amorphous-phase InGaZnO4, Ga atom (bonded to 4 O; 2.69 Å from the defect) at interstitial H (charge +1; as a hydroxyl; nearest metals In at 2.6 Å, Ga at 2.7 Å, Zn at 2.7 Å, Zn at 2.8 Å and Ga at 3.0 Å) by HSE06 on r²SCAN geometries (remark: such values missed their lab check; a learned potential made the glass) => ⁷¹Ga quadrupole coupling C_Q (eQV_zz/h) 9.0 MHz